{"formula": "Zn3S2Te", "sg": "P3m1", "xc": "PBE", "ρ [g/cc]": 4.642, "mean nearest-neighbour (NN) spacing [Å]": 2.401, "length of lattice vector a [Å]": 4.027, "c-axis lattice parameter [Å]": 9.880, "average Zn-site bond length (4 nearest neighbors) [Å]": 2.472}
{"formula": "HfZrGeSnO8", "sg": "I-4", "xc": "PBE", "ρ [g/cc]": 7.283, "mean nearest-neighbour (NN) spacing [Å]": 1.944, "length of lattice vector a [Å]": 5.021, "c-axis lattice parameter [Å]": 10.65, "average Sn-site bond length (4 nearest neighbors) [Å]": 2.007}
{"formula": "Hf2WSiO8", "sg": "Pm, no. 6", "xc": "PBEsol", "ρ [g/cc]": 8.818, "mean nearest-neighbour (NN) spacing [Å]": 1.924, "length of lattice vector a [Å]": 4.691, "lattice parameter b [Å]": 2.983, "c-axis lattice parameter [Å]": 9.378, "lattice parameter β (conventional cell) [deg]": 90.02}
{"formula": "hafnium silicate", "sg": "P-4m2, no. 115", "xc": "PBE", "ρ [g/cc]": 7.214, "mean nearest-neighbour (NN) spacing [Å]": 1.878, "length of lattice vector a [Å]": 3.326, "c-axis lattice parameter [Å]": 5.628, "average Si-site bond length (4 nearest neighbors) [Å]": 1.814, "expt.": "HfSiO4 (hafnon, zircon type, I41/amd): density 7 g/cm³"}